Computed values

Q: What does DFT (PBEsol) give for an individual Cl atom on the (111) surface of Ag (remark: not checked against measurements)?
A: The adsorption energy from the free atom (negative if bound) is -3.235 eV.

Q: What does r²SCAN+rVV10 give for Rh adatom on bare WC(0001), W-terminated (remark: this method missed its lab check on metal adatoms)?
A: The adsorption energy from the free atom (negative if bound) is -5.872 eV.

Task: estimate the RPBE result for a single Cu adatom on the Cu_0.75Ni_0.25 surface alloy on Cu(111) (alloyed in the top layer only) (remark: the same calculation in r2SCAN+rVV10 missed its lab check on metal adatoms; the added element's arrangement is assumed).
Answer: adsorption energy from the free atom (negative if bound) -2.399 eV

Task: estimate the DFT (PBEsol) result for a single Mo adatom on one pseudomorphic layer of Pd grown on Ru(0001) (remark: the same calculation in r2SCAN+rVV10 missed its lab check on metal adatoms; functionals disagree on its spin; the added element's arrangement is assumed).
Answer: adsorption energy from the free atom (negative if bound) -3.440 eV

Task: estimate the RPBE result for a lone Mg adatom on the bare (001) facet of tetragonal W₂N (isotypic with β-Mo₂N) (remark: the same calculation in r2SCAN+rVV10 missed its lab check on metal adatoms; the surface is metastable, as it has a lower form).
Answer: adsorption energy from the free atom (negative if bound) -1.431 eV

Task: estimate the DFT (PBEsol) result for a single Cu atom adsorbed on monolayer 1T-SnS₂ (remark: the same calculation in r2SCAN+rVV10 missed its lab check on metal adatoms).
Answer: adsorption energy from the free atom (negative if bound) -3.353 eV

Q: What does DFT (PBEsol) give for a single W adatom on the W_0.75Mg_0.25 surface alloy on W(110) (alloyed in the top layer only) (remark: the same calculation in r2SCAN+rVV10 missed its lab check on metal adatoms; the added element's arrangement is assumed)?
A: The adsorption energy from the free atom (negative if bound) is -7.873 eV.

Q: What does r²SCAN+rVV10 give for a single Ru adatom on Co(0001) with Pd in a quarter of its top layer (remark: this method missed its lab check on metal adatoms; the added element's arrangement is assumed)?
A: The adsorption energy from the free atom (negative if bound) is -5.098 eV.

Q: What does DFT (PBEsol) give for a single Co adatom on Si(111), with one Cl on each top Si atom (remark: the same calculation in r2SCAN+rVV10 missed its lab check on metal adatoms; the adatom is metastable, as it's lower once it enters or rearranges the surface; it lies within the top layers, so is no ordinary adatom)?
A: The adsorption energy from the free atom (negative if bound) is -4.678 eV.

Q: What does DFT (PBEsol) give for one Cu atom adsorbed on two Pd monolayers grown pseudomorphically on Mo(110) (remark: the same calculation in r2SCAN+rVV10 missed its lab check on metal adatoms; the adatom is partly embedded, or the surface buckles under it; probably depends on the cell's size; the added element's arrangement is assumed)?
A: The adsorption energy from the free atom (negative if bound) is -3.592 eV.

Task: estimate the r²SCAN+rVV10 result for one adsorbed Ir atom on the bare (101̄0) surface of GaN (remark: this method missed its lab check on metal adatoms).
Answer: adsorption energy from the free atom (negative if bound) -3.779 eV

Task: estimate the r²SCAN+rVV10 result for a single Ag adatom on Ti(0001) (remark: this method missed its lab check on metal adatoms).
Answer: adsorption energy from the free atom (negative if bound) -3.019 eV

Q: What does DFT (PBEsol) give for a single Cu adatom on Ta(110) with Si in a quarter of its top layer (remark: the same calculation in r2SCAN+rVV10 missed its lab check on metal adatoms; the added element's arrangement is assumed)?
A: The adsorption energy from the free atom (negative if bound) is -4.071 eV.

Q: What does DFT (PBEsol) give for a single Mo adatom on one pseudomorphic layer of Ag grown on Pt(111) (remark: the same calculation in r2SCAN+rVV10 missed its lab check on metal adatoms; the added element's arrangement is assumed)?
A: The adsorption energy from the free atom (negative if bound) is -2.461 eV.

Task: estimate the rev-vdW-DF2 result for the platinum adatom on graphene (remark: the same calculation in r2SCAN+rVV10 missed its lab check on metal adatoms).
Answer: adsorption energy from the free atom (negative if bound) -1.869 eV

Q: What does r²SCAN+rVV10 give for an individual Ir atom on the (110) surface of Rh (remark: this method missed its lab check on metal adatoms; functionals disagree on its spin; the slab's magnetism may be an artefact)?
A: The adsorption energy from the free atom (negative if bound) is -6.373 eV.

Task: estimate the r²SCAN+rVV10 result for an adsorbed C monomer on the clean (001) surface of beta-Mo₂N (remark: not checked against measurements; the slab's magnetism may be an artefact).
Answer: adsorption energy from the free atom (negative if bound) -8.024 eV

Q: What does rev-vdW-DF2 give for an isolated Ru atom on TiN(111) precovered with 1 ML of NH at the next-layer N positions (remark: the same calculation in r2SCAN+rVV10 missed its lab check on metal adatoms; the adatom is metastable, as it's lower once it enters or rearranges the surface; it has partly or wholly broken a bond of the surface; an idealized termination)?
A: The adsorption energy from the free atom (negative if bound) is -4.271 eV.

Q: What does r²SCAN+rVV10 give for an individual Mn atom on the (111) surface of Ni (remark: this method missed its lab check on metal adatoms)?
A: The adsorption energy from the free atom (negative if bound) is -3.436 eV.

Q: What does RPBE give for a single Co adatom on Pd(100) (remark: the same calculation in r2SCAN+rVV10 missed its lab check on metal adatoms; the slab's magnetism may be an artefact)?
A: The adsorption energy from the free atom (negative if bound) is -3.597 eV.

Task: estimate the RPBE result for a single molybdenum adatom on the (111) surface of iridium with quarter-monolayer iodine coverage (remark: the same calculation in r2SCAN+rVV10 missed its lab check on metal adatoms; the adatom is metastable, as it's lower once it enters or rearranges the surface; the added element's arrangement is assumed).
Answer: adsorption energy from the free atom (negative if bound) -4.810 eV